formula; case; method; remark; mean internuclear distance r of the bonds taking part in the stretch [Å]; Cartesian force constant of the bonded pair projected onto the bond axis [eV/Å²]; d(H···O) [Å]
amorphous SiO2 slab bearing 4.1 OH per square nanometer of surface; band of the O-H stretch of hydrogen-bonded OH bonded to Si (one mode per cell) at the reacting site after the step O-H* + (O)2Hf(NEtMe)2* → (O)3Hf(NEtMe)* + HNEtMe (earlier: Hf(NEtMe)4 binds at O-H and loses NEtMe as HNEtMe, then the grafted group loses NEtMe as HNEtMe to another O-H), slab model with a cell area of 1.5 nm²; r2SCAN+rVV10; "one small patch, and a learned potential made the glass; the product may have lower forms"; 0.973; 44.8; 1.94